Computed values

formula; symmetry; functional; density [g/cm^3]; decomposition energy ΔEd (compound minus competing phases) [meV atom⁻¹]; cohesive energy per atom [eV per atom]
K2SiAs2; Ibam, no. 72; r2SCAN+rVV10; 2.94; -87; 3.14